crystal	symmetry	case	functional	remark	A_iso(¹³⁹La) [MHz]	anisotropic ¹³⁹La hyperfine coupling constant b (A∥ = a + 2b) [MHz]
hexagonal La2O3	P-3m1, No. 164	pair made of N substituting for O and interstitial H, charge -1, spin 1/2, on the O site with 6 La at a mean 2.73 Å, about C3v symmetry, nucleus: La with 7 O at 2.30 to 2.78 Å, 4.6 Å from the atom with the most spin, mean of 3 alike	HSE	hardly checked against measurements for such a metal; this charge is never the stable one; the orbital term is left out, and may be large; the isotropic part lacks core polarization	16.6	-0.30